two-dimensional NbOCl2 monolayer with the NbOI2-type lattice, +4% strain on the halogen-bridged axis, other lattice vector held, relaxed from a polar initial guess | r2SCAN+rVV10 (remark: not checked against measurements) | shortest Nb–O bond length for 6-coordinate Nb 1.82 Å | maximum Nb–O bond length for Nb with coordination number 6 2.05 Å | shortest Nb–Cl bond length for 6-coordinate Nb 2.45 Å | maximum Nb–Cl bond length for Nb with coordination number 6 2.56 Å